Calculated properties

formula & case & method & remark & result \\
\hline
platinum cluster containing 6 atoms, supported on copper(111) & unreacted with the surface & DFT-PBEsol & the same calculation in r2SCAN+rVV10 missed its lab check; a larger cell may hold a lower, longer shape & energy of the heaped or upright form less the flat-lying form 1.29 eV \\
amorphous SiO2 with 4.1 OH per nm² & O atom (in a molecule with no bond to the surface; bonded to P; accepting 2 H bonds from O) of intact adsorbed BuPO3H2, coverage 0.69 per nm² & PBEsol ΔSCF on r2SCAN+rVV10 geometries & its lab check passed, but had no case like this; one small patch, and a learned potential made the glass; the surface is metastable, as it has a lower form & O 1s core-level binding energy (CLBE, from the surface's pre-adsorption vacuum level, aligned to one measured peak) 537.22 eV; ΔBE(O 1s) vs. the substrate peak -0.94 eV \\
InMe3 adsorbed on Ge(100)-(2×1), with one Cl on each dimer atom & coverage 0.78 per nm², intact & r2SCAN+rVV10 & not checked against measurements; at best metastable, as a reacted form is lower in r2SCAN+rVV10 & adsorption energy E$_{ads}$ (negative = exothermic) -0.43 eV \\
the reactant complex of the gas-phase ligand exchange SiH3N(CH3)2 + Zn(C2H5)2 → SiH3CH2CH3 + Zn(N(CH3)2)(C2H5) & singlet & ωB97X-D3(BJ) & - & Si–N distance (bond broken in the reaction) 1.76 Å; bond order (Mayer) of the Si–N bond broken on going from reactants to products 0.95; Zn–C distance (bond broken in the reaction) 1.98 Å; bond order (Mayer) of the Zn–C bond broken on going from reactants to products 0.96; r_Si–C (bond formed during the reaction) 3.46 Å; MBO of the Si–C bond that forms in the reaction 0.03 \\